First-principles data

According to HSE06, LaO6PtSb (11-20) in P312, trigonal (5.3 Å thick film) has a computed band gap of 2.5 eV.
At the r2SCAN level, a neutral Nb-on-Ti antisite defect (Nb_Ti) in Nb4RhTi4 in I4/mmm, tetragonal (27 atoms per supercell) shows a density of states within about 0.4 eV of the Fermi level of 1.257 states/eV per atom.
At the PBEsol level, CaGaIn6 in P4/mmm, tetragonal shows a density of states within about 0.4 eV of the Fermi level of 0.441 states/eV per atom.
According to EAM (force field), Ag2Co2Cu (001) in C2/m, monoclinic (11.0 Å thick film) has a surface energy of 1.2 J/m2.
According to MACE-MPA-0 (machine-learned potential), ordered Ta0.25Nb0.75Rh3 in Im-3m, cubic has an energy of formation of -0.5 eV/atom.
According to r2SCAN, a neutral Mn monovacancy (V_Mn) (site 2 of 2) in F2MgMn2O8P2 in P-1, triclinic (30 atoms per supercell) has a computed widest gap near the Fermi level of 0.890 eV and a computed gap between filled and empty levels of 0.000 eV.
According to PET-OMat-S (machine-learned potential), Al5Se8 in F-43m has a volume of 22 Å³/atom.
According to r²SCAN+D3(BJ), a neutral Bi monovacancy (V_Bi) in BiSc5Si2 in Fmmm, orthorhombic (32 atoms per supercell) has a density of states within about 0.4 eV of the Fermi level of 1.127 states/eV per atom.
According to r2SCAN, MoNb2Ti4 (001) in P-1, triclinic (6.0 Å thick film) has a density of states within about 0.2 eV of the Fermi level of 1.219 states/eV per atom.
According to HSE06, Cu3Sr (10-10) in P6_3/mmc, hexagonal (10.8 Å thick film) (remark: doubtful) has a density of states within about 0.2 eV of the Fermi level of 0.345 states/eV per atom.
According to LDA, the (10-10) surface of NbMn2 in P63/mmc (8.2 Å film) has a density of states within about 0.2 eV of the Fermi level of 1.516 states/eV per atom.
At the HSE03 level, Sr2Ag in C2/m shows a density of states within about 0.4 eV of the Fermi level of 0.727 states/eV per atom.
According to HISS, a freestanding sheet of S5TeZr3 in P31m, trigonal (layer number N = 1) has a computed band gap of 1.9 eV.
At the PBEsol level, beta-W (311) (3.6 Å thick film) shows a density of states within about 0.2 eV of the Fermi level of 1.178 states/eV per atom.
According to M05-2X, Bi substituting for In in wurtzite InN in P63mc (1 in 18) has a computed widest gap near the Fermi level of 2.726 eV and a computed gap between filled and empty levels of 2.726 eV. In the lab, undoped InN (P63mc) shows a band gap of 0.7 eV (approximate).
According to HSE06, LaS3Y (001) in P2_1/m, monoclinic (15.6 Å thick film) has a surface energy of 0.6 J/m2.
According to r2SCAN, Te substituting for P in AgIn3P2Se2 in P-4m2 (1 in 8) has a substitution energy of 0.8 eV.
According to r2SCAN, Ag2CuInS4 (100) in I-4, tetragonal (5.6 Å thick film) has an electron affinity of 4.4 eV.
At the r2SCAN level, CoZn8 in P-62m, hexagonal shows a computed band gap of 0.0 eV.
According to SevenNet-0 (machine-learned potential), a Cd substitutional on Al (Cd_Al) in Al2Si2Sr3 in C2/m, monoclinic (1 out of 10) has a substitution energy of 0.1 eV.
At the DD-RSH-CAM level, an In substitutional on Ga (In_Ga) (site 3 of 3) in AlGa3NP3 in Pmm2, orthorhombic (1 out of 12) shows a computed widest gap near the Fermi level of 1.569 eV and a computed gap between filled and empty levels of 1.569 eV.
At the PBEsol level, CdCl6IrRb in P312, trigonal (remark: doubtful) shows a hole mass (harmonic mean over directions) of 2.664 m_e.
According to vdW-DF3-opt1, a neutral H interstitial in ScBiS2 in P1 (32-atom cell, from the pure elements) (remark: doubtful: it includes the strain energy of another functional's geometry) has a defect formation energy of 0.1 eV.
According to r2SCAN, BaSrRu2Te2O12 in C2 has a net moment of 0.2 μB/atom.